Calculated properties

Si₀.₅Ge₀.₅(100)(2×1) with one Cl per dimer atom, etch step (*Ge)(*Si)SiCl2 → the surface without it + SiCl2(g) (SiCl2 leaving; once the site has reacted with 1 HCl), lateral cell area of 1.22 nm²; transition-state theory on r2SCAN+rVV10 (remark: this method missed its lab check on barriers; a lower path may exist; includes the strain of a crowded layer; one random arrangement of the alloy; the products lie above the transition state; the saddle may be that of another motion); log10[k(25 °C)/s⁻¹] for crossing the barrier: -22.6; log10[k(250 °C)/s⁻¹] for crossing the barrier: -7.0; log10[k(600 °C)/s⁻¹] for crossing the barrier: 1.3
hydroxylated (101) surface of α-cristobalite SiO₂, 4.9 OH nm⁻², all single silanols, reaction O-Si(SiCl3)Cl2* + H2O + H2O → O-Si(SiCl3)Cl(OH)* + HCl + H2O (co-reactant's ligand exchange; following O-H* + Si2Cl6 → O-Si(SiCl3)Cl2* + HCl; the grafted Si is bonded to one O of the surface; SiCl3 = trichlorosilyl), 1.63 nm² slab cell; transition-state theory on ωB97M-V//r2SCAN+rVV10 with a CCSD(T) cluster correction (remark: r2SCAN+rVV10 missed its lab check on barriers; the products lie above the transition state); lg(k/s⁻¹), adsorbed state → TS, at 100 °C: 1.5; lg(k/s⁻¹), adsorbed state → TS, at 200 °C: 3.5; lg(k/s⁻¹), adsorbed state → TS, at 300 °C: 4.7; lg(k/s⁻¹), adsorbed state → TS, at 400 °C: 5.6
otherwise Cl-covered Si(001)-2×1 with rebonded SB steps, reaction CH3* + H* → CH4(g) (recombinative desorption) at two neighbouring rebonded atoms at a step's foot (Si-CH3 and Si-H), 4.73 nm² cell; transition-state theory on HSE06-D3(BJ)//r2SCAN+rVV10 (remark: r2SCAN+rVV10 missed its lab check on barriers; a state with two lone dangling bonds may have a lower, spin-polarized form); lg(k/s⁻¹) at 400 °C: -8.5; lg(k/s⁻¹) at 600 °C: -3.5; lg(k/s⁻¹) at 800 °C: -0.3; lg(k/s⁻¹) at 1000 °C: 1.8
(0001) face of beta-Si₃N₄ carrying 6.0 OH and 6.0 NH groups per square nanometer, etch step (*N)2(*NH)Si(OH) + HF(g) + HF(g) → (*N)2SiF(OH)···*NH2 + HF(g) (HF adding across the Si-N back bond (to *NH), with a second HF as the proton's relay), periodic slab with a lateral area of 1.50 nm²; transition-state theory on rev-vdW-DF2//r2SCAN+rVV10 (remark: r2SCAN+rVV10 missed its lab check on barriers; a higher saddle may lie on the way; the products lie above the transition state; the surface is metastable, as it has a lower form); log₁₀[k(25 °C)/s⁻¹] for reaction from the adsorbed complex: -3.3; log₁₀[k(250 °C)/s⁻¹] for reaction from the adsorbed complex: 3.2; log₁₀[k(600 °C)/s⁻¹] for reaction from the adsorbed complex: 6.6